cristobalite-like GeSe₂ (I4̄2d), Ge-site Re (Re_Ge)
functional: HSE06
remark: this charge state isn't settled
d_min(Re–Se), q = +1: 2.30 Å
distance of the Re atom from the lattice site, charge +1: 0.02 Å
d_min(Re–Se), q = 0: 2.33 Å
distance of the Re atom from the lattice site, charge 0: 0.02 Å
d_min(Re–Se), q = -2: 2.33 Å
distance of the Re atom from the lattice site, charge -2: 0.45 Å